DFT results

At the r²SCAN+SOC level, NaTlO2 (R-3m) (remark: The undoped crystal's own electrons and holes change the coefficient by 10 μV/K or more up to 10¹⁹ per cm³ at 900 K, and the second set's often at heavier doping and lower temperature too. Those values hang on the gap, and on giving electrons and holes the same relaxation time. r2SCAN usually makes a gap too narrow. HSE06 gives these bands a gap of 1.80 eV) shows a undoped conductivity over relaxation time (600 K) of 0.00053 ×10¹⁸ per Ω m s and a undoped conductivity over relaxation time (900 K) of 0.030 ×10¹⁸ per Ω m s.